{"formula": "NdScO4", "sg": "Cm", "xc": "SevenNet-0 (machine-learned potential)", "energy of mixing from ScO2 and NdO2 in the C2/m structure [meV/atom]": 56.56}